First-principles data

- polar orthorhombic (Pca21) HfO2 with Al on 12.5% of the cation sites and compensating vacancies on 3.12% of the O sites, (111) film at 0% biaxial strain, one quasi-random Hf28Al4O62 cell, uniform polarization reversal with oxygen crossing the cation planes, through Pbcm: DFT-LDA (remark: not checked against measurements; a more distorted form of the stress-free polar phase is lower) switching barrier Eb 164.8 meV per formula unit, E_reversed − E_initial (dopants fixed in place) 14.8 meV per formula unit, spontaneous polarization Ps (half the switched charge along c) 82.0 μC/cm²
- wurtzite-type GaN with lithium substituted on 8.33% and tantalum on 8.33% of the cation sites, cell relaxed to zero stress, single Ga40Li4Ta4N48 SQS, lowest-energy polarization inversion path found with no imposed uniformity, 48 f.u.: r²SCAN+rVV10 (remark: not checked against measurements) switching barrier Eb 83.2 meV per formula unit
- Pca2₁ Hf0.5Zr0.5O2 with Sr on 6.25% and Ta on 12.5% of the cation sites, zero stress, one Hf13Zr13Ta4Sr2O64 SQS supercell, coherent switching, oxygen moving across the cation planes, Pbcm pathway: GGA-PBEsol (remark: not checked against measurements) switching barrier Eb 143.2 meV per formula unit, E_reversed − E_initial (dopants fixed in place) -0.7 meV per formula unit, spontaneous polarization Ps (half the switched charge along c) 72.3 μC/cm²
- w-Al0.75Sc0.25N:(Ca,O) with Ca substituting 2.08% of cations and O substituting 2.08% of anions, cell relaxed to zero stress, single Al35Sc12CaN47O SQS, lowest-energy polarization inversion path found with no imposed uniformity, 48 f.u.: HSE06 on r²SCAN+rVV10 geometries (remark: not checked against measurements) switching barrier Eb 75.0 meV per formula unit
- polar orthorhombic (Pca21) HfO2 with Y on 6.25% of the cation sites and compensating vacancies on 1.56% of the O sites, (001) film at 0% biaxial strain, one quasi-random Hf30Y2O63 cell, uniform polarization reversal through the tetragonal structure: HSE06 on r²SCAN+rVV10 geometries (remark: not checked against measurements; the tetragonal structure is no minimum here, so the path may pass by others) switching barrier Eb 66.2 meV per formula unit
- HfO2:Ti (Pca2₁, Ti on 12.5% of cation sites), (111) thin film, in-plane biaxial strain -2%, one Hf28Ti4O64 quasirandom supercell, homogeneous ferroelectric switching along the polar/spacer layer-exchange path: r²SCAN (remark: not checked against measurements) switching barrier Eb 44.2 meV per formula unit, E_reversed − E_initial (dopants fixed in place) -1.0 meV per formula unit, spontaneous polarization Ps (half the switched charge along c) 57.7 μC/cm²
- vacancy-compensated La-doped Pca2₁ HfO2, La on 6.25% of cation sites and vacancies on 1.56% of O sites, (111) film, -2% biaxial strain, one Hf30La2O63 SQS, lowest-barrier unconstrained switching path found, 32 f.u.: DFT-LDA (remark: not checked against measurements) switching barrier Eb 44.0 meV per formula unit
- polar orthorhombic (Pca21) Hf0.5Zr0.5O2 with Mg on 6.25% of the cation sites and compensating vacancies on 3.12% of the O sites, (111) film at -2% biaxial strain, one quasi-random Hf15Zr15Mg2O62 cell, lowest unconstrained path found for polarization reversal in 32 formula units: r²SCAN+rVV10 (remark: not checked against measurements) switching barrier Eb 17.7 meV per formula unit
- wurtzite-type GaN with magnesium substituted on 12.5% and tungsten on 4.17% of the cation sites, stress-free, single Ga40Mg6W2N48 special quasirandom structure, collective polarization reversal through the hexagonal-BN-like intermediate: HSE06 on r²SCAN+rVV10 geometries (remark: not checked against measurements) switching barrier Eb 338.6 meV per formula unit
- polar orthorhombic (Pca21) ZrO2 with Ga on 6.25% of the cation sites and compensating vacancies on 1.56% of the O sites, (111) film at +1% biaxial strain, one quasi-random Zr30Ga2O63 cell, uniform polarization reversal with oxygen crossing the cation planes, through Pbcm: HSE06 on r²SCAN+rVV10 geometries (remark: not checked against measurements) switching barrier Eb 168.6 meV per formula unit
- Ca-doped wurtzite ZnO with Ca on 25% of cation sites, biaxially strained (+3%) (0001) film, single Zn36Ca12O48 SQS, coherent polarization reversal through the layered hexagonal phase: r²SCAN (remark: not checked against measurements) switching barrier Eb 70.8 meV per formula unit, E_reversed − E_initial (dopants fixed in place) 2.3 meV per formula unit, spontaneous polarization Ps (half the switched charge along c) 54.7 μC/cm²
- polar orthorhombic (Pca21) HfO2 with Ba on 3.12% of the cation sites and Ta on 6.25% of the cation sites, stress-free, one quasi-random Hf29Ta2BaO64 cell, uniform polarization reversal with oxygen crossing the cation planes, through Pbcm: r²SCAN (remark: not checked against measurements) switching barrier Eb 158.7 meV per formula unit, E_reversed − E_initial (dopants fixed in place) -0.7 meV per formula unit, spontaneous polarization Ps (half the switched charge along c) 69.1 μC/cm²
- vacancy-compensated Be-doped Pca2₁ Hf0.5Zr0.5O2, Be on 3.12% of cation sites and vacancies on 1.56% of O sites, ε = +2% (biaxial), (111) film, Zr16Hf15BeO63 SQS supercell, uniform P reversal, oxygen moving across the cation planes via a Pbcm structure: r²SCAN+rVV10 (remark: not checked against measurements) switching barrier Eb 159.0 meV per formula unit, E_reversed − E_initial (dopants fixed in place) 2.9 meV per formula unit, spontaneous polarization Ps (half the switched charge along c) 75.2 μC/cm², OOP spontaneous polarization 42.7 μC/cm²
- polar orthorhombic (Pca21) Hf0.5Zr0.5O2 with Ce on 12.5% of the cation sites, (001) film at +2% biaxial strain, one quasi-random Hf14Zr14Ce4O64 cell, uniform polarization reversal with the polar and spacer layers swapping roles: HSE06 on r²SCAN+rVV10 geometries (remark: not checked against measurements; the path passes a structure below both polar states; may be too low, as this method's own top may lie elsewhere) switching barrier Eb 5.1 meV per formula unit
- cation-deficient wurtzite ZnO with 4.17% of cation sites vacant to compensate Ti on 4.17% of cation sites, cell relaxed to zero stress, single Zn44Ti2O48 SQS, lowest-energy polarization inversion path found with no imposed uniformity, 48 f.u.: DFT-LDA (remark: not checked against measurements) switching barrier Eb 45.5 meV per formula unit
- vacancy-compensated Er-doped Pca2₁ Hf0.5Zr0.5O2, Er on 6.25% of cation sites and vacancies on 1.56% of O sites, (111) thin film, in-plane biaxial strain +2%, one Hf15Zr15Er2O63 quasirandom supercell, homogeneous ferroelectric switching with the path passing through the tetragonal polymorph: GGA-PBEsol (remark: not checked against measurements) switching barrier Eb 30.7 meV per formula unit, E_reversed − E_initial (dopants fixed in place) 8.7 meV per formula unit, spontaneous polarization Ps (half the switched charge along c) 44.2 μC/cm²
- Pca2₁ ZrO2 with Mg on 3.12% and Mo on 3.12% of the cation sites, stress-free, single Zr30MgMoO64 special quasirandom structure, collective polarization reversal through the nonpolar tetragonal intermediate: GGA-PBEsol (remark: not checked against measurements) switching barrier Eb 29.0 meV per formula unit, E_reversed − E_initial (dopants fixed in place) -1.3 meV per formula unit, spontaneous polarization Ps (half the switched charge along c) 53.3 μC/cm²
- Pca2₁ Hf0.5Zr0.5O2 with Zn on 6.25% and W on 6.25% of the cation sites, cell relaxed to zero stress, single Hf14Zr14Zn2W2O64 SQS, lowest-energy polarization inversion path found with no imposed uniformity, 32 f.u.: HSE06 on r²SCAN+rVV10 geometries (remark: not checked against measurements) switching barrier Eb 25.5 meV per formula unit
- polar Pca2₁ phase of ZrO2 with 6.25 cat.% Sc and Cl on 3.12% of anion sites, stress-free, single Zr30Sc2O62Cl2 special quasirandom structure, collective polarization reversal through the nonpolar tetragonal intermediate: r²SCAN (remark: not checked against measurements) switching barrier Eb 61.5 meV per formula unit, E_reversed − E_initial (dopants fixed in place) 19.1 meV per formula unit, spontaneous polarization Ps (half the switched charge along c) 49.1 μC/cm²
- ZrO2:Ce (Pca2₁, Ce on 12.5% of cation sites), (111) thin film, in-plane biaxial strain 0%, one Zr28Ce4O64 quasirandom supercell, homogeneous ferroelectric switching with the path passing through the tetragonal polymorph: r²SCAN (remark: not checked against measurements) switching barrier Eb 25.1 meV per formula unit, E_reversed − E_initial (dopants fixed in place) 2.9 meV per formula unit, spontaneous polarization Ps (half the switched charge along c) 45.7 μC/cm²
- Hf0.5Zr0.5O2:Ti (Pca2₁, Ti on 12.5% of cation sites), (001) film, -2% biaxial strain, one Hf14Zr14Ti4O64 SQS, lowest-barrier unconstrained switching path found, 32 f.u.: r²SCAN+rVV10 (remark: not checked against measurements; the path passes a structure below both polar states) switching barrier Eb 22.7 meV per formula unit
- vacancy-compensated Ca-doped Pca2₁ Hf0.5Zr0.5O2, Ca on 6.25% of cation sites and vacancies on 3.12% of O sites, (001) thin film, in-plane biaxial strain -2%, one Hf15Zr15Ca2O62 quasirandom supercell, homogeneous ferroelectric switching along the polar/spacer layer-exchange path: r²SCAN+rVV10 (remark: not checked against measurements) switching barrier Eb 64.8 meV per formula unit, E_reversed − E_initial (dopants fixed in place) 55.8 meV per formula unit, spontaneous polarization Ps (half the switched charge along c) 51.4 μC/cm²
- ZrO2:Sn (Pca2₁, Sn on 6.25% of cation sites), ε = 0% (biaxial), (111) film, Zr30Sn2O64 SQS supercell, uniform P reversal, oxygen moving across the cation planes via a Pbcm structure: HSE06 on r²SCAN+rVV10 geometries (remark: not checked against measurements) switching barrier Eb 167.2 meV per formula unit
- wurtzite-type GaN with strontium substituted on 4.17% and germanium on 4.17% of the cation sites, cell relaxed to zero stress, single Ga44Sr2Ge2N48 SQS, lowest-energy polarization inversion path found with no imposed uniformity, 48 f.u.: r²SCAN+rVV10 (remark: not checked against measurements) switching barrier Eb 108.4 meV per formula unit